Calculated properties

purple plague (Al<sub>2</sub>Au) by r²SCAN => mean α<sub>L</sub> (1000 K) 11.2 ppm/K, mean α<sub>L</sub> (1300 K) 11.3 ppm/K
wurtzite CdTe by r2SCAN+rVV10 and r2SCAN => highest longitudinal piezoelectric constant e 0.12 C/m2, maximum longitudinal piezoelectric strain coefficient 3.3 pC/N, maximum shear piezoelectric charge constant 7.2 pC/N, magnitude of the piezoelectric charge constant under hydrostatic pressure 0.7 pC/N, maximum longitudinal piezoelectric voltage coefficient g<sub>33</sub>* 35.3 mV m/N, max. coupling kt² 0.2 %
cubic BiCs<sub>3</sub>Se<sub>3</sub> (space group P2<sub>1</sub>3) by r2SCAN+rVV10 => phonon cutoff frequency 198 1/cm, highest zone-centre LO frequency 198 1/cm, mean vibrational frequency 81 1/cm, Debye temperature from the first moment of the phonon density of states 155 K, maximum phonon gap 52 1/cm, phonon zero-point energy E<sub>ZP</sub> 15.0 meV atom⁻¹
In3AsS3 (space group Cm), at 600 K by r2SCAN+rVV10 => median group speed of heat-carrying modes in the direction of poorest heat conduction 0.90 km/s, τ<sub>median</sub> of heat carriers along the axis of smallest κ 6.5 ps
hexagonal Au<sub>2</sub>GaMg (space group P6<sub>3</sub>/mmc) by r²SCAN => high-energy cut-off of the phonon spectrum 28 meV
rhombohedral AsS<sub>3</sub>Tl<sub>3</sub> (space group R3m) by r2SCAN and r2SCAN+rVV10 => n (E ⊥ c) 3.060, refractive index for light polarized along the c axis 2.853
monoclinic Ag<sub>2</sub>S<sub>4</sub>SiZn (space group Pc), positive charge carriers (holes) by r2SCAN+SOC => thermopower S with 1e+18 carriers/cm³ at 600 K 695 μV/K, thermopower S with 1e+19 carriers/cm³ at 600 K 498 μV/K, thermopower S with 1e+20 carriers/cm³ at 600 K 310 μV/K, thermopower S with 1e+21 carriers/cm³ at 600 K 162 μV/K
rock-salt ZrC (space group Fm-3m), at 600 K by r²SCAN => third-order anharmonic force in classically sampled thermal configurations as a percent of the harmonic force 13, 100 × τ<sub>4ph</sub>⁻¹/τ<sub>total</sub>⁻¹ for heat-carrying modes 10, coherences' conductivity κ<sub>C</sub> as a percentage of total lattice thermal conductivity 0.00
monoclinic Al<sub>2</sub>Rb<sub>2</sub>Sb<sub>3</sub> (space group C2/m), absolute temperature 300 K by r2SCAN+rVV10 (remark: metallic, and in good metals electrons carry most of the heat; the lattice part leaves out scattering by electrons, so may be too high) => κ<sub>lat</sub> (a axis) 0.60 W/(m K), LTC along the b-axis 0.75 W/(m K), κ<sub>L</sub>,c 0.77 W/(m K)
Ba2NdCu2NbO8 (space group P4/mmm) by r²SCAN => atomic volume 13.4 Å^3/atom
AgAuCr2Se4 (space group P-6m2) by r2SCAN and PBEsol+U => ε(0) 12.4
monoclinic B<sub>3</sub>Ca<sub>4</sub>LuO<sub>10</sub> (space group Cm) by r²SCAN => Ca root mean square displacement (1D RMSD) at 0 K 0.049 Å, Lu root mean square displacement (1D RMSD) at 0 K 0.031 Å, B root mean square displacement (1D RMSD) at 0 K 0.053 Å, O root mean square displacement (1D RMSD) at 0 K 0.061 Å